* In4Ga2As3PSb2 [P1]: PBEsol vL (polycrystal) 4.120 km/s, polycrystalline shear wave velocity 2.272 km/s, θD from the mean sound velocity 249.2 K
* Ag1 Au3 [#25], under 4.5 GPa: PET-OMat-S (machine-learned potential) cell volume per atom 17.3 Å^3/atom